Calculated properties

Crystal & Symmetry & Case & Method & Remark & Result \\
\hline
Sr$_{2}$MnTeO$_{6}$ & I4/m & (100) facet, slab thickness = 11.2 Å & DFT-r2SCAN & not the ground state & ⟨d$_{NN}$⟩ 2.014 angstrom; geometric slab thickness excluding atomic radii 10.35 angstrom; closest atom–atom distance 1.758 angstrom \\
NbOBr2 & C2 & sheet, 1 layer & HSE06+D3 & - & ⟨d$_{NN}$⟩ 2.208 angstrom; geometric thickness (center to center of the outermost atoms) 4.178 angstrom; cell parameter a 3.874 angstrom; unit cell dimension b 6.980 angstrom \\
Ga$_{2}$S$_{5}$ & I4/m & - & DFT-HSE06 & doubtful: two programs disagree under PBEsol & ⟨d$_{NN}$⟩ 2.312 angstrom \\
V$_{2}$RhC & R3m & (11$\bar{2}$0) facet, slab thickness = 4.3 Å & DFT-r2SCAN & - & ⟨d$_{NN}$⟩ 2.070 angstrom; geometric slab thickness excluding atomic radii 2.917 angstrom; closest atom–atom distance 1.939 angstrom \\
Rh$_{3}$Ni & I4/mmm & (100) facet, slab thickness = 7.4 Å & DFT-PBEsol & - & ⟨d$_{NN}$⟩ 2.553 angstrom; geometric slab thickness excluding atomic radii 5.494 angstrom; closest atom–atom distance 2.530 angstrom \\
Zn$_{2}$ZrF$_{8}$ & C2/m & (001) facet, slab thickness = 12.8 Å & DFT-HSE06 & - & ⟨d$_{NN}$⟩ 1.995 angstrom; geometric slab thickness excluding atomic radii 11.14 angstrom; closest atom–atom distance 1.916 angstrom \\
Y$_{3}$Pd$_{2}$ & P4/mbm & (100) facet, slab thickness = 11.5 Å & DFT-r2SCAN & - & ⟨d$_{NN}$⟩ 2.854 angstrom; geometric slab thickness excluding atomic radii 9.976 angstrom; closest atom–atom distance 2.775 angstrom \\
scheelite-type CaMoO4 & I41/a & (001) surface, 8.5 Å film & DFT-r2SCAN & - & ⟨d$_{NN}$⟩ 1.877 angstrom; geometric slab thickness excluding atomic radii 7.548 angstrom; closest atom–atom distance 1.753 angstrom \\
NbRh & Pmma & (001) facet, slab thickness = 9.6 Å & DFT-PBEsol & - & ⟨d$_{NN}$⟩ 2.689 angstrom; geometric slab thickness excluding atomic radii 8.672 angstrom; closest atom–atom distance 2.650 angstrom \\
RbSbF$_{3}$Br & P$\bar{1}$ & (010) facet, slab thickness = 13.6 Å & DFT-HSE06 & - & ⟨d$_{NN}$⟩ 2.278 angstrom; geometric slab thickness excluding atomic radii 12.04 angstrom; closest atom–atom distance 1.925 angstrom \\
RuIr4 & I4/m & (100) surface, 9.0 Å film & DFT-r2SCAN & - & ⟨d$_{NN}$⟩ 2.624 angstrom; geometric slab thickness excluding atomic radii 8.150 angstrom; closest atom–atom distance 2.591 angstrom \\
cubic RbK2P (rubidium potassium phosphide) & Fm-3m, no. 225 & (110) surface, d_slab = 14.0 Å & DFT-HSE06 & - & ⟨d$_{NN}$⟩ 3.378 angstrom; geometric slab thickness excluding atomic radii 12.28 angstrom; closest atom–atom distance 3.300 angstrom \\